{"formula": "first transition state in the aqueous cleavage of the Si-O bond of Si(OH)3-OH by HF", "case": "2 further explicit waters, etchant at 1 mol/L, associative path; at this point: Si-F forms and 2 H transfers", "xc": "B3LYP-D4/C-PCM", "r(Si–O_leaving) [Å]": 1.672, "imag. freq. (abs. value) [cm^-1]": 190, "forming Si–F bond distance [Å]": 2.116, "angle between the forming bond and the leaving-group bond [°]": 82}
{"formula": "second saddle point on the path by which F⁻ cleaves the Si–O bond of the SiO₂ model compound Si(OH)F₂-OSi(OH)₃ in water", "case": "3 further explicit waters, etchant at 1 mol/L, associative path; at this point: Si-O forms", "xc": "B3LYP-D4/C-PCM", "r(Si–O_leaving) [Å]": 1.697, "imag. freq. (abs. value) [cm^-1]": 73, "forming Si–O bond distance [Å]": 2.987, "angle between the forming bond and the leaving-group bond [°]": 83}
{"formula": "third transition state in the aqueous cleavage of the Si-O bond of Si(OH)F2-OSiH3 (a cluster model of SiO2) by water", "case": "3 further explicit waters, in pure water, associative path; at this point: H transfer", "xc": "B3LYP-D4/C-PCM", "r(Si–O_leaving) [Å]": 1.821, "imag. freq. (abs. value) [cm^-1]": 499}
{"formula": "first intermediate on the reaction profile for Si-O bond breaking in water with H₃PO₄ as the etchant (SiO₂ represented by the SiF₃-OSiH₃ cluster)", "case": "3 further explicit waters, etchant at 1 mol/L, associative path; at this point: adduct", "xc": "B3LYP-D4/C-PCM", "r(Si–O_leaving) [Å]": 1.640}
{"formula": "second transition state in the aqueous cleavage of the Si-O bond of SiF3-OSi(NH2)3 (a cluster model of silicon oxynitride) by HF2⁻", "case": "3 further explicit waters, etchant at 1 mol/L, associative path; at this point: Si-F forms", "xc": "B3LYP-D4/C-PCM", "r(Si–O_leaving) [Å]": 1.705, "imag. freq. (abs. value) [cm^-1]": 44, "forming Si–F bond distance [Å]": 2.744, "angle between the forming bond and the leaving-group bond [°]": 84}
{"formula": "third intermediate in the aqueous cleavage of the Si-O bond of Si(CH(CH3)2)(OH)2-OSiH3 (a cluster model of a low-k film or a silane's monolayer) by HF with H3O⁺", "case": "3 further explicit waters, etchant at 1 mol/L, its parts already together, associative path; at this point: adduct", "xc": "B3LYP-D4/C-PCM", "r(Si–O_leaving) [Å]": 2.072, "Si-F bond length (entering group) [Å]": 1.683, "new bond–leaving group bond angle [°]": 172}
{"formula": "the second transition state in the aqueous cleavage of the Si-O bond of Si((CH2)3NH2)(OH)2-OSiH3 (a cluster model of a low-k film or a silane's monolayer) by OH⁻", "case": "3 further explicit waters, etchant at 1 mol/L, associative path; at this point: Si-O breaks", "xc": "B3LYP-D4/C-PCM", "r(Si–O_leaving) [Å]": 2.308, "imag. freq. (abs. value) [cm^-1]": 178}
{"formula": "the first transition state in the aqueous cleavage of the Si-O bond of Si(OH)2F-OSiH3 (a cluster model of SiO2) by acid hydrolysis with H3O⁺", "case": "6 further explicit waters, etchant at 1 mol/L, associative path; at this point: Si-O forms", "xc": "B3LYP-D4/C-PCM", "r(Si–O_leaving) [Å]": 1.624, "imag. freq. (abs. value) [cm^-1]": 152, "forming Si–O bond distance [Å]": 2.264, "angle between the forming bond and the leaving-group bond [°]": 83}
{"formula": "second transition state in the aqueous cleavage of the Si-O bond of Si(OH)F2-OSiH3 (a cluster model of SiO2) by NH2OH (by its O)", "case": "3 further explicit waters, etchant at 1 mol/L, associative path; at this point: Si-O forms", "xc": "B3LYP-D4/C-PCM", "r(Si–O_leaving) [Å]": 1.680, "imag. freq. (abs. value) [cm^-1]": 81, "forming Si–O bond distance [Å]": 2.524, "angle between the forming bond and the leaving-group bond [°]": 78}
{"formula": "the second intermediate in the aqueous cleavage of the Si-O bond of Si(OSiH3)3-OSiH3 (a cluster model of SiO2) by HF2⁻", "case": "3 further explicit waters, etchant at 1 mol/L, associative path; at this point: adduct", "xc": "B3LYP-D4/C-PCM", "r(Si–O_leaving) [Å]": 1.876, "Si-F bond length (entering group) [Å]": 1.710, "new bond–leaving group bond angle [°]": 178}
{"formula": "the first intermediate in the aqueous cleavage of the Si-O bond of Si(OSiH3)F2-OSiH3 (a cluster model of SiO2) by HF2⁻ with NH4⁺", "case": "3 further explicit waters, etchant at 1 mol/L, its parts already together, associative path; at this point: adduct", "xc": "B3LYP-D4/C-PCM", "r(Si–O_leaving) [Å]": 1.669}
{"formula": "first intermediate on the reaction profile for Si-O bond breaking in water with NH₃ as the etchant (SiO₂ represented by the Si(OSiH₃)(OH)₂-OSiH₃ cluster)", "case": "3 further explicit waters, etchant at 1 mol/L, associative path; at this point: adduct", "xc": "B3LYP-D4/C-PCM", "r(Si–O_leaving) [Å]": 1.730, "Si-N bond length (entering group) [Å]": 2.009, "new bond–leaving group bond angle [°]": 176}